Simulation summary

DFT-r2SCAN predicts that Al/Sc-terminated L12 Al3Sc(110) with a flat, clean surface ((1×1) slab) (remark: not checked against measurements) has an interband reflection probability of electrons of 0.15.
DFT-r2SCAN gives H-terminated fcc Ir(111) (ordered 1×1 adlayer, θ = 1 ML) ((1×1) slab) (remark: not checked against measurements; the layer's order was imposed; the layer has no moiré or disorder to scatter from) an interband reflection probability of electrons of 0.44.
DFT-r2SCAN predicts that clean Si-terminated LaSi₂(001) surface (ThSi₂-type structure) (termination whose next layer down is (Si) at a depth of 1.09 Å, minimal surface unit cell) (remark: not checked against measurements) has an interband reflection probability of electrons of 0.07.
DFT-r2SCAN gives Al-terminated C15 Al2Y(100) with a flat, clean surface ((1×1) slab) (remark: not checked against measurements) an interband reflection probability of electrons of 0.27.
DFT-r2SCAN gives bare, step-free I4/mmm Al₄Ca(001) surface with Al as the terminating layer (cut with its top layer 1.53 Å above the next (Al) layer, termination variant 1, primitive surface cell) (remark: not checked against measurements) an interband reflection probability of electrons of 0.04.
DFT-r2SCAN predicts that Al-terminated C15 Al2Sc(100) with a flat, clean surface (primitive surface cell) (remark: not checked against measurements) has an interband reflection probability of electrons of 0.26.
DFT-r2SCAN predicts that the bare, flat (100) face of bcc molybdenum ((1×1) slab) (remark: not checked against measurements; the bare face reconstructs in a wider cell) has an interband reflection probability of electrons of 0.44.
DFT-r2SCAN predicts that bare, step-free P63/mmc Al₃Ir(0001) surface with Al as the terminating layer (termination whose top layer sits 1.32 Å above the next (Al/Ir) layer, primitive surface unit cell) (remark: not checked against measurements) has an interband reflection probability of electrons of 0.01.
DFT-r2SCAN gives Co/Si-terminated B20 CoSi(100) with a flat, clean surface (termination whose top layer sits 0.87 Å above the next (Co/Si) layer, primitive surface unit cell) (remark: not checked against measurements; leaves out conduction by topological surface states) an interband reflection probability of electrons of 0.38.
DFT-r2SCAN gives I4/mmm Pt2Si(112) with a flat, clean surface (primitive surface cell) (remark: not checked against measurements) an interband reflection probability of electrons of 0.30.
DFT-r2SCAN gives Si-terminated C40 NbSi2(10-10) with a flat, clean surface (cut with its top layer 0.66 Å above the next (Si) layer, termination variant 1, primitive surface cell) (remark: not checked against measurements) an interband reflection probability of electrons of 0.17.
DFT-r2SCAN gives Al/Nb-terminated A15 Nb3Al(100) with a flat, clean surface ((1×1) slab) (remark: not checked against measurements) an interband reflection probability of electrons of 0.36.